DFT results

When Ba2PbWO6 (C2/m) is calculated with PBEsol, the elastic Debye temperature is 256.3 K.
We ran SOGGA on CaCuBi (Pnma) and found that its elastic Debye temperature is 241.7 K.
We ran PBEsol on Cr4ZnGa (P4/nmm) (remark: not the ground state; doubtful) and found that its elastic Debye temperature is 493.9 K.
We ran r²SCAN on BaAu2 (Cmmm, No. 65) and found that its elastic Debye temperature is 147.2 K.
When Ag2MnSiSSe3 (Cm) is calculated with PBEsol, the elastic Debye temperature is 204.4 K.
When MgScAg2 (P4/mmm, No. 123) is calculated with r²SCAN, the elastic Debye temperature is 278.5 K.
When Rb2PbSb2 (Ibam, No. 72) is calculated with HSE06, the elastic Debye temperature is 101.5 K.
When La3Pd4Hg4 (Immm, No. 71) is calculated with r²SCAN, the elastic Debye temperature is 150.4 K.
We ran PBEsol on CsSnSb (P6_3mc, No. 186) and found that its elastic Debye temperature is 153.1 K.
When B2NP (Pmn2_1, No. 31) is calculated with SOGGA11, the elastic Debye temperature is 1271 K.
We ran SevenNet-0+D3(BJ) (machine-learned potential) on InAl2P3 (Imm2) and found that its elastic Debye temperature is 368.6 K.
When V11Fe (Immm, No. 71) is calculated with r²SCAN, the elastic Debye temperature is 353.7 K.
When BaNi2Ga5 (Immm, No. 71) is calculated with r²SCAN, the elastic Debye temperature is 333.4 K.
When Ru3Ga2B2 (Cmmm) (on the lattice of Ru3Al2B2) is calculated with r²SCAN, the elastic Debye temperature is 421.2 K.
We ran LDA on Sr2CoH5 (I4mm, No. 107) and found that its elastic Debye temperature is 406.5 K.
We ran PBEsol on Ta6NbMo5 (Immm, No. 71) and found that its elastic Debye temperature is 291.8 K.
When Li2RaSiSe4 (I-42m) is calculated with PBEsol, the elastic Debye temperature is 217.4 K.
When kesterite-type copper zinc silicon sulfide (keeping the Cu2ZnGeS4 lattice) is calculated with HSE06, the elastic Debye temperature is 380.0 K.
When BaAuZn (Cmcm, No. 63) is calculated with PET-OMAD-S (machine-learned potential), the elastic Debye temperature is 149.4 K.
When LiTaTe2 (P6_3/mmc, No. 194) is calculated with PBEsol, the elastic Debye temperature is 247.4 K.
We ran r²SCAN on ZrCoNi (Cmcm, No. 63) (keeping the TaCoNi lattice) and found that its elastic Debye temperature is 405.3 K.
We ran r²SCAN on BaO6Br2 (C2/c, No. 15) and found that its elastic Debye temperature is 245.9 K.
When TaCoNiAl5 (Pmm2) is calculated with HSE06, the elastic Debye temperature is 477.6 K.
We ran r²SCAN on TaIr5 (C2/m) and found that its elastic Debye temperature is 416.0 K.
When Ca2ZrO2Se2 (I4/mmm, No. 139) is calculated with r²SCAN, the elastic Debye temperature is 435.6 K.
When SrRh2SiGe (P4/nmm, No. 129) is calculated with HSE06, the elastic Debye temperature is 312.8 K.
When Sr2ZnH6 (P-3m1, No. 164) is calculated with PBEsol, the elastic Debye temperature is 468.6 K.
When BeMg3S2Te2 (R3m, No. 160) is calculated with PBEsol, the elastic Debye temperature is 260.5 K.
When TaMoC2 (P-6m2, No. 187) is calculated with HSE06, the elastic Debye temperature is 628.6 K.
When HgCd2Te3 (Imm2, No. 44) is calculated with SG4, the elastic Debye temperature is 148.5 K.
We ran PBEsol on CuPd4In (Cmmm, No. 65) and found that its elastic Debye temperature is 300.4 K.
We ran PBEsol on TaZrW2C4 (P2/m, No. 10) and found that its elastic Debye temperature is 605.6 K.